Simulation summary

Within HSE, In5AlAs6 (indium aluminum arsenide) [P31m] is found to have a theoretical Eg of 0.8 eV.

Within GGA-PBEsol, La5TlSe4 (lanthanum thallium selenide) [I4/m] is found to have a DOS near EF (about ±0.4 eV) of 0.510 states/eV per atom.

Ta2MoPt5 intermetallic [Cmmm] was studied in PET-OMAD-S (machine-learned potential), where its volume per atom equals 15 Å3/atom.

Within DFT-LDA, Ta2Ni5 [Ibam] (remark: doubtful: it includes the strain energy of another functional's geometry) is found to have a heat of formation of -0.3 eV/atom.

Within HSE12s, a (100)-cut slab of CaLa2Pd intermetallic (~11 Å thick, indexed on the ordered crystal's axes) is found to have a theoretical Eg of 0.0 eV.

FeCuSb2Te2 [Pmc21] was studied in HSE (remark: not the ground state), where its net spin moment equals 0.5 μB per atom.

Within r2SCAN+D3(BJ), a neutral Hf interstitial (Hf_i) in HfVBr6 (hafnium vanadium bromide) [P-31m] (supercell size: 24 atoms) is found to have a net spin magnetic moment per cell of 9.001 μ_B and a largest atomic spin magnetic moment of 2.484 μ_B.

Within HSE, neutral Sc on the Ti site (ScTi) in Sc3Ti2TaN6 (scandium titanium tantalum nitride) [C2/m] (36-atom supercell, elemental reference states) (remark: doubtful: it includes the strain energy of another functional's geometry) is found to have a defect formation enthalpy ΔHf of -0.6 eV.

LaAg2Al2 intermetallic [I4/mmm] was studied in GGA-PBEsol, where its heat of formation equals -0.4 eV/atom.

Neutral Se on the S site (SeS) (site 1 of 3) in TaW3S3Se5 [Pm] (supercell size: 24 atoms) was studied in rVV10, where its DOS near EF (about ±0.4 eV) equals 0.323 states/eV per atom.

Within DFT-LDA, Sr4P2ClBr [P2/m] is found to have a volume per atom of 29 Å3/atom.

Within PET-OMat-S (machine-learned potential), Ag substituting for Ga in L12 Fe3Ga [Pm-3m] (1 in 8) is found to have a substitutional energy of 1.7 eV.

Within HSE, TiGa6AlAs8 (titanium gallium aluminum arsenide) [P1] (dopants on nearby sites) is found to have a theoretical largest eigenvalue gap in the neighborhood of the Fermi level of 0.870 eV, a theoretical ε(lowest unoccupied) − ε(highest occupied) of 0.870 eV, a net spin magnetic moment per cell of 2 μ_B and a largest atomic spin magnetic moment of 0.900 μ_B.

Ti3Ru intermetallic [Immm] was studied in SG4 (remark: doubtful: it includes the strain energy of another functional's geometry), where its heat of formation equals -0.4 eV/atom.

A (101)-cut slab of Ta5W4Zn intermetallic (approximately 13 Å thick, {510} in cubic notation) was studied in GGA-PBEsol, where its work function equals 4.1 eV.

Within r2SCAN+SOC, Ca6Pd5Ag intermetallic [Cmmm] (remark: doubtful: it includes the strain energy of another functional's geometry) is found to have a heat of formation of -0.6 eV/atom.

Within r2SCAN+rVV10+SOC, SnAsTe3 [R3m] is found to have a DOS near EF (about ±0.2 eV) of 0.453 states/eV per atom.

Within r²SCAN, the NiAs-type TiS (11-20) surface (14.4 Å slab) is found to have a mean NN distance of 2.425 angstrom, a slab thickness between the outermost nuclei of 13.41 angstrom and a shortest interatomic contact of 2.296 angstrom.

Within r²SCAN, the (010) surface plane of Au2Sn2Sb (gold tin antimonide) [Cmc21] (6.3 Å slab) is found to have a mean NN distance of 2.697 angstrom, a slab thickness between the outermost nuclei of 5.327 angstrom and a shortest interatomic contact of 2.673 angstrom.

Within BEEF-vdW, Ti5Ga2N3 (titanium gallium nitride) [R-3m] is found to have a DOS near EF (about ±0.4 eV) of 0.474 states/eV per atom.

Within r²SCAN, ZrTa7C4 (zirconium tantalum carbide) [P3m1] is found to have a DOS near EF (about ±0.4 eV) of 0.352 states/eV per atom, a polycrystalline shear modulus in the Voigt-Reuss-Hill approximation of 141.5 GPa, a modulus of elasticity (Hill average) of 357.4 GPa, a ΔE_mix vs. P-3m1 Ta2C and P-3m1 Zr2C of 16.81 meV atom⁻¹, a Poisson's ratio (Hill) of 0.263 and a longitudinal sound velocity vl (polycrystalline) of 5.661 km s⁻¹.

Within DFT-LDA, a sheet of ZrSe2 [P63mc] (3 layers) is found to have a cleaving energy of 0.2 J/m2.

Within DFT-LDA, a neutral As interstitial (As_i) in SrCaAg2As2 (strontium calcium silver arsenide) [P-3m1] (24-atom supercell, elemental reference states) (remark: doubtful: it includes the strain energy of another functional's geometry) is found to have a defect formation enthalpy ΔHf of 1.1 eV.

Within r²SCAN, RhZn [Pm-3m] is found to have a DOS near EF (about ±0.2 eV) of 0.579 states/eV per atom and a Fermi velocity averaged over the Fermi surface of 6.074 10⁵ m/s.